First-principles data

We ran PBE0-D3(BJ) on gaseous Sb(NHMe)3 and found that its shortest Sb-N bond length (center to ligand) is 2.022 Å, its longest center-to-ligand Sb-N distance is 2.032 Å, its partial charge on the central Sb from IAO population analysis is 1.12 e and its Q_Bader of the central Sb is 1.59 e.